[MACE-MPA-0 (machine-learned potential)] Hf2GaBi3 (P-4m2), neutral Bi vacancy (5-fold site), 24-atom cell, from the pure elements: energy of formation = 2.13 eV
[SevenNet-l3i5 (machine-learned potential)] Ge5C (P-3m1), neutral C vacancy, 36-atom cell, Ge-rich (remark: doubtful: it relaxed to a cell whose proportions differ from the given one's by over 8%): energy of formation = 0.06 eV
[r²SCAN] (0 1 0) CdSn₅Se₆ surface (C2/m, No. 12), 18.8 Å film: avg. NN distance r_NN = 2.842 Å, slab thickness d between the centres of the outermost atoms = 16.69 Å, minimum atomic pair distance r_min = 2.747 Å
[MS-B86bl] Mg₂RuSn (P6₃/mmc, No. 194): mean density of states in a window of roughly ±0.2 eV centred on E_F = 0.595 states/eV per atom
[PBEsol] RbScTe2 (R-3m), (11-20) surface, 8.5 Å film: VBM depth below vacuum = 4.34 eV
[PBEsol] Ca₂Pt₃CuGa₄ (P4̄m2, No. 115), neutral gallium on the platinum site (4-fold site), 30-atom cell: mean density of states in a window of roughly ±0.4 eV centred on E_F = 0.447 states/eV per atom
[PBEsol] W₂Ir₃Co₃ (P6̄m2, No. 187): bulk modulus K = 338 GPa
[HSE06] La₂CoAg (P2₁/m, No. 11) (remark: doubtful: it includes the strain energy of another functional's geometry): enthalpy of formation = 0.00 eV per atom